[B3PW91] BaTiF6 [R-3m]: theoretical minimum vertical band gap = 6.971 eV
[HSE06] LiKSO4 [I-4], on the lattice of LiAgSO4: theoretical minimum vertical band gap = 7.673 eV
[PBEsol] CaZrGeO5 [C2/c], -0.8% biaxial strain in the (001) plane: theoretical minimum vertical band gap = 3.840 eV
[r2SCAN] Mg4VPAs6 [Cm] (remark: doubtful: the gap is so narrow that the bands may be crossed or inverted): theoretical minimum vertical band gap = 0.178 eV
[r2SCAN] Ga5As4P [Imm2]: theoretical minimum vertical band gap = 1.198 eV; vs experiment: GaP0.2As0.8 (alloy, F-43m): band gap 1.67 eV (polycrystal, 1e+17 carriers per cm³, 300 K, direct, electroreflectance)
[HSE06] LaPbSbO6 [P312], at 10 GPa: theoretical minimum vertical band gap = 4.125 eV
[B3PW91] CaHfN2 [P4/nmm]: theoretical minimum vertical band gap = 3.226 eV
[mTASK] POF [P21]: theoretical minimum vertical band gap = 5.855 eV